Simulation summary

Al4TeSeS2 (P3m1) by rSCAN (remark: doubtful: it includes the strain energy of another functional's geometry) -> formation energy -0.79 eV per atom
La₂ScAlO₆ (No. 148) by DFT (LDA) -> formation energy -3.85 eV per atom
Zr3TiO6S2 (Pm) by SevenNet-l3i5 (machine-learned potential) -> formation energy -2.68 eV per atom
Ga₂Al₂N₃P (No. 6) by MS2 (remark: doubtful: it includes the strain energy of another functional's geometry) -> formation energy -0.65 eV per atom
CuBiTe₂ (No. 160) by DFT (r2SCAN) (remark: doubtful: it includes the strain energy of another functional's geometry) -> formation energy 0.01 eV per atom [lab value: CuBiTe2 (phase not stated): formation enthalpy -61.3 kJ/mol (298 K, EMF)]
HfTiSe2Te2 (P3m1) by rev-vdW-DF2 -> formation energy -1.09 eV per atom
HfTiGe₂ (No. 31) by DFT-PBE -> formation energy -0.60 eV per atom
PbZn₅S₆ (No. 156) by MS2 (remark: doubtful: it includes the strain energy of another functional's geometry) -> formation energy -0.69 eV per atom